Computed values

1. α-cristobalite SiO2(101) with OSiMe3 and OH coverages of 2.4 and 2.4 nm⁻², C atom (in C4H8O; bonded to H, O and C, and to C of the surface) of reacted butanal (turned into C5H11O (with CH3 from the slab, on Si)), adsorbed at an areal density of 0.61/nm²: PBEsol ΔSCF on r2SCAN+rVV10 geometries (remark: not checked against measurements; one of several forms of this termination; other products may be lower) core-level C 1s binding-energy shift (relative to C bonded to H, O and C in gaseous butanal) -2.51 eV
2. bare MgO(100), C atom (bonded to 3 H and Al; one of 2 alike) of intact adsorbed AlMe3, coverage 0.71 per nm²: r2SCAN ΔSCF on r2SCAN+rVV10 geometries (remark: not checked against measurements) ΔBE(C 1s) vs. C bonded to 3 H and Al in AlMe3(g) -1.65 eV, initial-state contribution to the C 1s core-level shift relative to C bonded to 3 H and Al in gas-phase AlMe3 -0.62 eV, final-state (screening) part of the C 1s shift (relative to C bonded to 3 H and Al in gaseous AlMe3) -1.03 eV
3. clean Pt(111) surface, C atom (in C10H9Ru; bonded to 2 C and Ru, and to Pt of the surface) of the adsorbed product of the step RuCp2 → C10H9Ru* + H* (RuCp2 dissociates at a C-H bond of a ring), adsorbed at an areal density of 0.94/nm²: r2SCAN ΔSCF on r2SCAN+rVV10 geometries (remark: not checked against measurements; the program warned about the relaxation's electronic state; the product may have lower forms) chemical shift of the carbon 1s binding energy relative to C with one H, 2 C and one Ru as neighbours in ruthenocene vapour, with the surface's pre-adsorption work function added -0.04 eV, initial-state part of the C 1s shift (relative to C bonded to H, 2 C and Ru in gaseous RuCp2, after adding the adsorbate-free surface's work function) 2.82 eV, final-state (screening) part of the C 1s shift (relative to C bonded to H, 2 C and Ru in gaseous RuCp2, after adding the adsorbate-free surface's work function) -2.86 eV
4. clean Ru(0001) surface, C atom (bonded to H, N and C, and to Ru of the surface; one of 2 alike) of intact adsorbed pyridine, adsorbed at an areal density of 0.99/nm²: r2SCAN ΔSCF on r2SCAN+rVV10 geometries (remark: not checked against measurements) core-level C 1s binding-energy shift (relative to C bonded to H, N and C in gaseous pyridine, after adding the adsorbate-free surface's work function) -1.19 eV, initial-state part of the C 1s shift (relative to C bonded to H, N and C in gaseous pyridine, after adding the adsorbate-free surface's work function) 2.01 eV, final-state (screening) part of the C 1s shift (relative to C bonded to H, N and C in gaseous pyridine, after adding the adsorbate-free surface's work function) -3.20 eV
5. hydroxylated m-HfO2(-111) with terminal and bridging OH coverages of 2.3 and 2.3 nm⁻², C atom (bonded to 3 H and N; one of 10 alike) of intact adsorbed Ta(NMe2)5, adsorbed at an areal density of 0.76/nm²: HSE06 ΔSCF on r2SCAN+rVV10 geometries (remark: not checked against measurements; at best metastable, as a reacted form is lower) core-level C 1s binding-energy shift (relative to C bonded to 3 H and N in gaseous Ta(NMe2)5) -0.66 eV
6. hydroxylated α-Al2O3(0001), with 15.3 bridging OH per nm², C atom (bonded to 3 H and C; one of 8 alike) of intact adsorbed Ti(OiPr)4, coverage 0.73 per nm²: PBEsol ΔSCF on r2SCAN+rVV10 geometries (remark: not checked against measurements) core-level C 1s binding-energy shift (relative to C bonded to 3 H and C in gaseous Ti(OiPr)4) -0.62 eV
7. bare RuAl(110), C atom (bonded to 2 H, and to 2 Ru and Al of the surface) of intact adsorbed CH2, coverage 1.00 per nm²: PBEsol ΔSCF on r2SCAN+rVV10 geometries (remark: not checked against measurements) work-function-corrected C 1s binding energy shift vs. C with 4 bonded H neighbours in CH4 vapour (Φ of the adsorbate-free surface added) -2.74 eV
8. clean Mo(110) surface, C atom (bonded to O and 2 C, and to 2 Mo of the surface) of intact adsorbed acetylacetone (enol), adsorbed at an areal density of 0.89/nm²: RPBE ΔSCF on r2SCAN+rVV10 geometries (remark: not checked against measurements) core-level C 1s binding-energy shift (relative to C bonded to O and 2 C in gaseous Hacac, 1.31, 1.38 and 1.49 Å from its heavy neighbours, after adding the adsorbate-free surface's work function) -2.08 eV
9. bare AlN(10-10) surface, C atom (bonded to 3 H and O) of intact adsorbed MeOH, adsorbed at an areal density of 1.08/nm²: PBEsol ΔSCF on r2SCAN+rVV10 geometries (remark: not checked against measurements; at best metastable, as a reacted form is lower) binding-energy shift of the C 1s XPS peak relative to C attached to 3 H and one O in gaseous methyl alcohol -0.35 eV
10. hydroxylated monoclinic ZrO2 (-111) facet with 4.5 μ-OH groups per nm², C atom (bonded to 2 C and O) of intact adsorbed hexafluoroacetylacetone (enol), adsorbed at an areal density of 0.75/nm²: r2SCAN ΔSCF on r2SCAN+rVV10 geometries (remark: not checked against measurements; at best metastable, as a reacted form is lower; a bond of the surface opens) change in carbon 1s binding energy from that of carbon bonded to O and 2 C in gaseous hexafluoroacetylacetone at heavy-atom distances of 1.23, 1.43 and 1.54 Å -2.52 eV, initial-state part of the C 1s shift (relative to C bonded to O and 2 C in gaseous Hhfac, 1.23, 1.43 and 1.54 Å from its heavy neighbours) -1.24 eV, final-state (screening) part of the C 1s shift (relative to C bonded to O and 2 C in gaseous Hhfac, 1.23, 1.43 and 1.54 Å from its heavy neighbours) -1.28 eV
11. clean Ir(111) surface, C atom (bonded to 3 F and C; C-F 1.34 to 1.35 Å, C-C 1.52 Å) of intact adsorbed hexafluoroacetylacetone (enol), adsorbed at an areal density of 0.98/nm²: r2SCAN ΔSCF on r2SCAN+rVV10 geometries (remark: not checked against measurements) core-level C 1s binding-energy shift (relative to C bonded to 3 F and C in gaseous Hhfac, 1.34, 1.34, 1.34 and 1.52 Å from its heavy neighbours, after adding the adsorbate-free surface's work function) -2.10 eV, initial-state part of the C 1s shift (relative to C bonded to 3 F and C in gaseous Hhfac, 1.34, 1.34, 1.34 and 1.52 Å from its heavy neighbours, after adding the adsorbate-free surface's work function) 0.08 eV, final-state (screening) part of the C 1s shift (relative to C bonded to 3 F and C in gaseous Hhfac, 1.34, 1.34, 1.34 and 1.52 Å from its heavy neighbours, after adding the adsorbate-free surface's work function) -2.18 eV
12. bare TiN(100) surface, C atom (bonded to 3 H and C) of intact adsorbed acetic acid, adsorbed at an areal density of 0.86/nm²: PBEsol ΔSCF on r2SCAN+rVV10 geometries (remark: not checked against measurements; the hole is probably overscreened in this small cell; a charge-transfer final state, so the main line may lie higher) C 1s core-level shift (CLS) referenced to C with 3 H and one C as neighbors in the free AcOH molecule, with the surface's pre-adsorption work function added -1.89 eV
13. clean Rh(111) surface, C atom (bonded to 3 H and O) of intact adsorbed SiMe3(OMe), adsorbed at an areal density of 1.01/nm²: RPBE ΔSCF on r2SCAN+rVV10 geometries (remark: not checked against measurements) core-level C 1s binding-energy shift (relative to C bonded to 3 H and O in gaseous SiMe3(OMe), after adding the adsorbate-free surface's work function) -1.16 eV
14. TiSi2(001) (Strukturbericht C54, clean surface), C atom (in C12H29N3Ta; bonded to N and 3 C) of reacted Ta(NtBu)(NEt2)3 (split into C12H29N3Ta (on Si and Ti) and C4H10N (on Si and Ti)), adsorbed at an areal density of 0.64/nm²: PBEsol ΔSCF on r2SCAN+rVV10 geometries (remark: not checked against measurements; the thin slab distorts; the surface is metastable, as it has a lower form; other products may be lower) core-level C 1s binding-energy shift (relative to C bonded to N and 3 C in gaseous Ta(NtBu)(NEt2)3, after adding the adsorbate-free surface's work function) -0.73 eV
15. Si3N4 (amorphous, 4.3 NH2 + 4.3 NH per nm²), C atom (bonded to 3 H and Al; one of 2 alike) of intact adsorbed AlMe2Cl, adsorbed at an areal density of 0.86/nm²: r2SCAN ΔSCF on r2SCAN+rVV10 geometries (remark: not checked against measurements; one small patch, and a learned potential made the glass; the surface is metastable, as it has a lower form) C 1s core-level shift (CLS) referenced to C coordinated by 3 H and Al in the free AlMe2Cl molecule -2.84 eV, initial-state part of the C 1s shift (relative to C bonded to 3 H and Al in gaseous AlMe2Cl) -1.87 eV, final-state (screening) part of the C 1s shift (relative to C bonded to 3 H and Al in gaseous AlMe2Cl) -0.97 eV
16. bare GaAs(110) surface, C atom (bonded to 3 H and C; one of 2 alike) of intact adsorbed acetylacetone (enol), adsorbed at an areal density of 0.74/nm²: PBEsol ΔSCF on r2SCAN+rVV10 geometries (remark: not checked against measurements) shift in carbon 1s binding energy from that of carbon bonded to 3 H and one C and lying 1.49 Å from its heavy neighbour in gaseous acetylacetone (Hacac) -0.85 eV